[r2SCAN+rVV10] a-SiO2 surface at a coverage of 4.1 OH/nm², band of the bend of OH bonded to Si (mixed with the Si-O stretch of OH bonded to Si; the 2nd highest in wavenumber of 4 such; one mode per cell) at the reacting site after the step O-H* + O-MoCl4* → (O)2MoCl3* + HCl (earlier: MoCl5 binds at O-H and loses Cl as HCl), in-plane cell area of 1.5 nm² (remark: such values missed their lab check in r2SCAN+rVV10; one small patch, and a learned potential made the glass; the product may have lower forms): harmonic vibrational wavenumber ν̃ = 906 1/cm
[DFT-r2SCAN] diamond cubic Si in Fd-3m, C on Si's site next to Sb on Si's site, charge 0, C3v symmetry, local vibrational mode: the only one, 2-fold degenerate: ω_harm = 682 1/cm, harmonic frequency calculated in the 64-atom host supercell with one k-point = 683 1/cm, harmonic vibrational wavenumber after ¹²C → ¹³C isotopic substitution of the defect's C = 661 1/cm
[r2SCAN+rVV10] β-Si3N4(0001) with NH2 and NH coverages of 6.0 and 6.0 nm⁻², band of the scissor of NH2 bonded to Si (2 modes per cell) at the reacting site before the step N-H* + SiMe2(NMe2)2 → N-SiMe2(NMe2)* + HNMe2, in-plane cell area of 1.5 nm² (remark: such values missed their lab check in r2SCAN+rVV10): mean harmonic wavenumber weighted by IR intensity = 1529 1/cm, harmonic wavenumber ν̃ of the deuterated analogue (D instead of H) = 1147 1/cm